SevenNet-0 (machine-learned potential) predicts that Y2TaNbO8 [C2] has a bulk modulus B of 138 GPa.
PBEsol gives neutral lithium at an interstitial site in Ti2SnO6 [C2] (36-atom simulation cell) a net μ_spin per cell of 1 μ_B and a largest atomic spin magnetic moment of 0.095 μ_B.
PET-MAD-S 1.6 (machine-learned potential) gives Au3CuSn4 [C2/m] a wavenumber of the lowest-lying optical phonon at the Brillouin zone centre (negative if imaginary) of 38.68 1/cm.
LAK gives antimony on the germanium site in a sheet of GeCrTe3 (1/6 substitution) (remark: doubtful) an ionization potential of 5.07 eV.